First-principles data

r²SCAN gives an O atom (bonded to 3 Ga; 3.90 Å from the defect) at interstitial H (charge +1; as a hydroxyl; nearest metals Ga at 2.5 Å, Ga at 2.5 Å, Ga at 2.7 Å, Ga at 3.3 Å and Ga at 3.5 Å) in indium gallium oxide (amorphous, 1 In per 2 Ga) (remark: not checked against measurements; a learned potential made the glass; without the cell's charged background, about 0.2 eV higher per unit of positive charge; with the core hole its sign may differ) an initial-state O 1s binding-energy shift (relative to its element's mean in the defect-free film) of 0.35 eV and an initial-state O 1s binding-energy shift (relative to the same atom without the defect) of 0.11 eV. r²SCAN gives an O atom (bonded to 3 In and 1 Ga; 3.85 Å from the defect) at an O vacancy (charge +2; the missing O was bonded to 1 In and 3 Zn; nearest metals Zn at 2.0 Å, Zn at 2.1 Å, In at 2.3 Å, Zn at 2.6 Å and In at 3.2 Å) in InGaZnO4 (amorphous) (remark: not checked against measurements; a learned potential made the glass; without the cell's charged background, about 0.2 eV higher per unit of positive charge; with the core hole its sign may differ) an initial-state O 1s binding-energy shift (relative to its element's mean in the defect-free film) of -0.17 eV and an initial-state O 1s binding-energy shift (relative to the same atom without the defect) of -0.03 eV. r²SCAN predicts that an O atom (bonded to 3 Ga; 2.69 Å from the defect) at an O vacancy holding two H (charge 0; as two H on metals; the missing O was bonded to 3 Ga; nearest metals Ga at 1.9 Å, Ga at 2.0 Å, Ga at 2.4 Å, Ga at 3.3 Å and Ga at 3.4 Å) in amorphous Ga-Zn oxide (Ga:Zn = 2:1) (remark: not checked against measurements; a learned potential made the glass; with the core hole its sign may differ) has an initial-state O 1s binding-energy shift (relative to its element's mean in the defect-free film) of 0.53 eV and an initial-state O 1s binding-energy shift (relative to the same atom without the defect) of -0.20 eV. r²SCAN gives an O atom (bonded to 3 In and 1 Ga; 3.77 Å from the defect) at interstitial H (charge +1; as a hydroxyl; nearest metals Ga at 2.5 Å, In at 2.6 Å, In at 2.6 Å, Zn at 2.8 Å and In at 2.9 Å) in amorphous 2:1:1 indium-gallium-zinc oxide (remark: not checked against measurements; a learned potential made the glass; without the cell's charged background, about 0.2 eV higher per unit of positive charge; with the core hole its sign may differ) an initial-state O 1s binding-energy shift (relative to its element's mean in the defect-free film) of -0.02 eV and an initial-state O 1s binding-energy shift (relative to the same atom without the defect) of -0.07 eV. r²SCAN gives an O atom (bonded to 3 In and 1 Ga; 2.72 Å from the defect) at an O vacancy holding two H (charge 0; as two H on metals; the missing O was bonded to 4 In; nearest metals In at 2.1 Å, In at 2.2 Å, In at 2.6 Å, In at 2.6 Å and In at 3.5 Å) in indium gallium oxide (amorphous, 2 In per 1 Ga) (remark: not checked against measurements; a learned potential made the glass; with the core hole its sign may differ) an initial-state O 1s binding-energy shift (relative to its element's mean in the defect-free film) of 0.27 eV and an initial-state O 1s binding-energy shift (relative to the same atom without the defect) of 0.20 eV. r²SCAN predicts that an O atom (bonded to 1 Ga and 3 Zn; 3.02 Å from the defect) at interstitial H (charge -1; as a hydroxyl; nearest metals Zn at 2.4 Å, Ga at 2.5 Å, Zn at 2.6 Å, In at 2.8 Å and In at 3.0 Å) in amorphous 5:1:6 indium-gallium-zinc oxide (remark: not checked against measurements; a learned potential made the glass; it may ionize in a larger cell; metals trap two of the electrons, and in HSE06 such forms are almost never as stable as charge +1; without the cell's charged background, about 0.2 eV higher per unit of positive charge; with the core hole its sign may differ) has an initial-state O 1s binding-energy shift (relative to its element's mean in the defect-free film) of 0.02 eV and an initial-state O 1s binding-energy shift (relative to the same atom without the defect) of -0.26 eV. r²SCAN predicts that an O atom (bonded to 3 Ga; 3.57 Å from the defect) at interstitial H (charge -1; as H on metal; nearest metals Ga at 1.5 Å, Ga at 2.3 Å, Ga at 3.0 Å, Ga at 3.4 Å and Ga at 3.5 Å) in amorphous Ga2O3 (remark: not checked against measurements; a learned potential made the glass; usually not the lowest form at this charge; includes a lasting rearrangement of the glass; without the cell's charged background, about 0.2 eV higher per unit of positive charge; with the core hole its sign may differ) has an initial-state O 1s binding-energy shift (relative to its element's mean in the defect-free film) of -0.20 eV and an initial-state O 1s binding-energy shift (relative to the same atom without the defect) of 0.09 eV. r²SCAN predicts that an O atom (bonded to 3 In and 1 Zn; 3.04 Å from the defect) at an O vacancy (charge 0; the missing O was bonded to 2 In and 1 Zn; nearest metals In at 1.3 Å, In at 2.2 Å, Zn at 2.8 Å, Ga at 3.2 Å and In at 3.5 Å) in amorphous 3:1:1 indium-gallium-zinc oxide (remark: not checked against measurements; a learned potential made the glass; includes a lasting rearrangement of the glass; with the core hole its sign may differ) has an initial-state O 1s binding-energy shift (relative to its element's mean in the defect-free film) of 0.15 eV and an initial-state O 1s binding-energy shift (relative to the same atom without the defect) of -0.22 eV. r²SCAN gives an O atom (of a hydroxyl; neighbours Ga at 2.07 Å (which has 5 O), In at 2.21 Å (6 O), In at 2.46 Å (5 O); H at 0.986 Å; 0.99 Å from the defect) at interstitial H (charge -1; as a hydroxyl; nearest metals Ga at 2.5 Å, In at 2.7 Å, Ga at 2.8 Å, In at 3.0 Å and Zn at 3.1 Å) in amorphous 1:1:2 indium-gallium-zinc oxide (remark: not checked against measurements; a learned potential made the glass; the structure isn't a minimum in HSE06; metals trap two of the electrons, and in HSE06 such forms are almost never as stable as charge +1; includes a lasting rearrangement of the glass; without the cell's charged background, about 0.2 eV higher per unit of positive charge; with the core hole its sign may differ) an initial-state O 1s binding-energy shift (relative to its element's mean in the defect-free film) of 0.81 eV and an initial-state O 1s binding-energy shift (relative to the same atom without the defect) of 1.15 eV. r²SCAN predicts that interstitial H (charge +1) in amorphous 1:3:2 indium-gallium-zinc oxide (remark: not checked against measurements; a learned potential made the glass; without the cell's charged background, about 0.2 eV higher per unit of positive charge; with the core hole its sign may differ) has an initial-state O 1s binding-energy shift (averaged over the O other than a hydroxyl's within 4 Å of the defect, relative to the same atoms without it, mean over 21 sites) of 0.13 eV, an initial-state O 1s binding-energy shift (averaged over the O other than a hydroxyl's within 4 Å of the defect, relative to the same atoms without it, lowest of 21 sites) of -0.02 eV and an initial-state O 1s binding-energy shift (averaged over the O other than a hydroxyl's within 4 Å of the defect, relative to the same atoms without it, highest of 21 sites) of 0.22 eV. r²SCAN predicts that an O atom (bonded to 1 In and 2 Ga; 3.84 Å from the defect) at interstitial H (charge +1; as a hydroxyl; nearest metals In at 2.5 Å, Ga at 2.5 Å, In at 2.6 Å, Ga at 3.0 Å and Ga at 3.0 Å) in amorphous 1:2:1 indium-gallium-zinc oxide (remark: not checked against measurements; a learned potential made the glass; includes a lasting rearrangement of the glass; without the cell's charged background, about 0.2 eV higher per unit of positive charge; with the core hole its sign may differ) has an initial-state O 1s binding-energy shift (relative to its element's mean in the defect-free film) of -0.21 eV and an initial-state O 1s binding-energy shift (relative to the same atom without the defect) of -0.04 eV. r²SCAN gives an O atom (neighbours Ga at 1.82 Å (which has 4 O), Zn at 1.98 Å (4 O), Zn at 2.16 Å (4 O), Zn at 2.19 Å (5 O); 2.8 Å from the defect) at an O vacancy holding one H (charge +1; as H on metal; the missing O was bonded to 2 Ga and 2 Zn; nearest metals Ga at 1.9 Å, Zn at 2.1 Å, Zn at 2.5 Å, Ga at 3.0 Å and Zn at 3.1 Å) in amorphous 1:3:6 indium-gallium-zinc oxide (remark: not checked against measurements; a learned potential made the glass; without the cell's charged background, about 0.2 eV higher per unit of positive charge; with the core hole its sign may differ) an initial-state O 1s binding-energy shift (relative to its element's mean in the defect-free film) of -0.18 eV and an initial-state O 1s binding-energy shift (relative to the same atom without the defect) of 0.30 eV. r²SCAN gives an O atom (bonded to 4 In; 3.08 Å from the defect) at interstitial H (charge -1; as a hydroxyl; nearest metals In at 2.5 Å, In at 2.6 Å, In at 2.6 Å, In at 2.7 Å and Zn at 3.4 Å) in amorphous In-Ga-Zn oxide (In:Ga:Zn = 5:1:3) (remark: not checked against measurements; a learned potential made the glass; it may ionize in a larger cell; metals trap two of the electrons, and in HSE06 such forms are almost never as stable as charge +1; includes a lasting rearrangement of the glass; without the cell's charged background, about 0.2 eV higher per unit of positive charge; with the core hole its sign may differ) an initial-state O 1s binding-energy shift (relative to its element's mean in the defect-free film) of -0.16 eV and an initial-state O 1s binding-energy shift (relative to the same atom without the defect) of 0.32 eV. r²SCAN gives an O atom (neighbours Ga at 1.88 Å (which has 3 O), In at 2.10 Å (5 O), In at 2.14 Å (5 O); 2.59 Å from the defect) at an O vacancy holding one H (charge -1; as H on metal; the missing O was bonded to 3 In; nearest metals Ga at 1.6 Å, In at 2.1 Å, In at 2.1 Å, In at 2.2 Å and In at 3.9 Å) in amorphous 10:1:1 indium-gallium-zinc oxide (remark: not checked against measurements; a learned potential made the glass; it may ionize in a larger cell; metals trap two of the electrons, and in HSE06 such forms are almost never as stable as charge +1; without the cell's charged background, about 0.2 eV higher per unit of positive charge; with the core hole its sign may differ) an initial-state O 1s binding-energy shift (relative to its element's mean in the defect-free film) of -0.23 eV and an initial-state O 1s binding-energy shift (relative to the same atom without the defect) of 0.27 eV. r²SCAN gives an O atom (bonded to 1 In and 2 Ga; 3.25 Å from the defect) at interstitial H (charge +1; as a hydroxyl; nearest metals Ga at 2.5 Å, Ga at 2.7 Å, In at 2.7 Å, In at 2.7 Å and Ga at 2.8 Å) in indium gallium oxide (amorphous, 1 In per 1 Ga) (remark: not checked against measurements; a learned potential made the glass; without the cell's charged background, about 0.2 eV higher per unit of positive charge; with the core hole its sign may differ) an initial-state O 1s binding-energy shift (relative to its element's mean in the defect-free film) of 0.20 eV and an initial-state O 1s binding-energy shift (relative to the same atom without the defect) of 0.11 eV. r²SCAN predicts that an O atom (bonded to 1 In and 2 Ga; 2.37 Å from the defect) at an O vacancy (charge +2; the missing O was bonded to 1 In and 2 Ga; nearest metals In at 2.1 Å, Ga at 2.3 Å, Ga at 2.5 Å, Ga at 2.6 Å and Ga at 3.5 Å) in amorphous In-Ga-Zn oxide (In:Ga:Zn = 2:3:1) (remark: not checked against measurements; a learned potential made the glass; without the cell's charged background, about 0.2 eV higher per unit of positive charge; with the core hole its sign may differ) has an initial-state O 1s binding-energy shift (relative to its element's mean in the defect-free film) of 0.13 eV and an initial-state O 1s binding-energy shift (relative to the same atom without the defect) of 0.07 eV.